When the B2 ZrCo (1 1 1) surface (Pm-3m) (top layer a half layer of Co, then Zr) is calculated with DFT-r2SCAN, the surface energy σ is 2.32 J/m². When the (10-14) surface of BaZn(CO3)2 (R-3) (ending in O over O and CO) is calculated with DFT-r2SCAN, the surface energy σ is 0.36 J/m². When the monoclinic BaCaVO(PO₄)₂ (1 0 -2) surface (P2₁/c) (top layer Ba, then O) is calculated with r²SCAN+U, the surface energy σ is 0.54 J/m². When the CaFe2O4-type BaDy₂S₄ (1 0 0) surface (top layer Ba, then S) is calculated with r²SCAN+rVV10, the surface energy σ is 0.83 J/m². We ran DFT-r2SCAN on the (1 0 0) facet of orthorhombic LiTiO(PO₄) (top layer O, then O, Ti, O₂P and O) and found that its surface energy σ is 1.40 J/m². We ran DFT-r2SCAN on the rhombohedral MgHfO₃ (01-12) surface (R-3) (top layer 2 O, then MgHf) and found that its surface energy σ is 1.50 J/m². We ran DFT-r2SCAN on the tetragonal La₂Ni₂In (1 0 0) surface (P4/mbm) (top layer La, then Ni) and found that its surface energy σ is 1.11 J/m². When the tetragonal Y₄SnTe₃ (1 0 1) surface (I4/mmm) (top layer a half layer of YTe, then YTe and YSn) is calculated with r²SCAN+rVV10, the surface energy σ is 0.88 J/m². When the orthorhombic NbAu (0 0 1) surface (Cmme) (top layer Au, then Nb) is calculated with DFT-r2SCAN, the surface energy σ is 1.08 J/m². When the (10-10) surface of TaV2B6 (P6/mmm) (ending in VB2 over TaB2) is calculated with DFT-r2SCAN, the surface energy σ is 2.97 J/m². We ran DFT-r2SCAN on the (103) surface of tetragonal BaNi2As2 (I4/mmm) (ending in Ni over As) and found that its surface energy σ is 0.60 J/m². We ran DFT-r2SCAN on the tetragonal Ce₅Tl₃ (2 1 1) surface (I4/mcm) (top layer Ce, then Ce) and found that its surface energy σ is 0.92 J/m². We ran DFT-r2SCAN on the triclinic InAsO₄·H₂O (0 0 1) surface (P-1) (top layer O, then O and InH) and found that its surface energy σ is 0.42 J/m². We ran r²SCAN+rVV10 on the (010) surface of Ba2TmInSe5 (Cmc21) (ending in Se over InSe) and found that its surface energy σ is 0.52 J/m². When the orthorhombic Ba₃Ag₄Bi₄ (0 1 1) surface (Immm) (top layer Ba, then Ag and Bi) is calculated with r²SCAN+rVV10, the surface energy σ is 0.61 J/m². When the orthorhombic IrF₄ (0 1 0) surface (Fdd2) (top layer a half layer of F, then a half layer of F and Ir) is calculated with DFT-r2SCAN, the surface energy σ is 0.22 J/m². When the monoclinic Na₃SbO₄ (1 0 -1) surface (P2/c) (top layer O, then O and Na₃Sb) is calculated with DFT-r2SCAN, the surface energy σ is 0.67 J/m². When the (101) surface of chalcopyrite ZnSiAs2 (I-42d) (ending in half a plane of As over Zn) is calculated with DFT-r2SCAN, the surface energy σ is 0.85 J/m². When the (01-18) surface of tetradymite-type Sb2Te2Se (R-3m) (ending in Te over Sb) is calculated with r²SCAN+rVV10, the surface energy σ is 0.34 J/m². We ran DFT-r2SCAN on the (010) surface of Al2SiO4F2 (Pnma) (ending in F over AlO) and found that its surface energy σ is 1.10 J/m². We ran r²SCAN+rVV10 on the triclinic Ag(AsF₆)₂ (2 -1 0) surface (P-1) (top layer 2 F (out of Ag(AsF6)2), then AgAs2F10 (out of Ag(AsF6)2) and Ag(AsF6)2) and found that its surface energy σ is 0.27 J/m². When the C15 YbRh₂ (3 1 1) surface (top layer a half layer of Rh, then Yb) is calculated with DFT-r2SCAN, the surface energy σ is 1.85 J/m². When the monoclinic GdCBr (0 0 1) surface (C2/m) (top layer Br, then Gd) is calculated with r²SCAN+rVV10, the surface energy σ is 0.12 J/m². We ran DFT-r2SCAN on the (110) surface of Pr2Ni5B4 (C2/m) (ending in B over Ni) and found that its surface energy σ is 1.74 J/m².